Simulation summary

With DFT (PBEsol), we obtain for sodium at the lithium position in Zn3CdPt3Li (P-4m2) (on 1 of 4 sublattice sites) a near-Fermi-level density of states (DOS, window half-width ≈ 0.4 eV) of 0.325 states/eV per atom.